DFT results

Formula  Symmetry  Method  Result
Ge2 Pd1 Zr2  C2/m  r²SCAN  average Bader volume per Zr atom 15.6 Å3; average Bader volume per Pd atom 19.1 Å3; average Bader volume per Ge atom 19.7 Å3
Cu3 Ni2 Pd4  C2/m  r²SCAN  average Bader volume per Ni atom 11.4 Å3; average Bader volume per Pd atom 15.2 Å3; average Bader volume per Cu atom 11.2 Å3
Au4 Ba2 Cu1 Ga3  P-4m2  r²SCAN  average Bader volume per Ba atom 25.4 Å3; average Bader volume per Cu atom 16.0 Å3; average Bader volume per Au atom 26.7 Å3; average Bader volume per Ga atom 17.1 Å3
Au1 Ca2 Ge2  C2/m  r²SCAN  average Bader volume per Ca atom 14.4 Å3; average Bader volume per Au atom 28.3 Å3; average Bader volume per Ge atom 28.1 Å3
Sr2RuH6  Fm-3m  r²SCAN  average Bader volume per Sr atom 18.3 Å3; average Bader volume per Ru atom 17.2 Å3; average Bader volume per H atom 9.3 Å3
S4 Tl1 V2  Imm2  r²SCAN  average Bader volume per Tl atom 30.3 Å3; average Bader volume per V atom 9.2 Å3; average Bader volume per S atom 23.4 Å3
Ca2MgRh4Sb3  P-4m2  r²SCAN  average Bader volume per Ca atom 14.2 Å3; average Bader volume per Mg atom 6.2 Å3; average Bader volume per Rh atom 24.2 Å3; average Bader volume per Sb atom 24.7 Å3
Ca1 Ge1 Ni2  Pmmn  r²SCAN  average Bader volume per Ca atom 14.6 Å3; average Bader volume per Ni atom 17.1 Å3; average Bader volume per Ge atom 21.1 Å3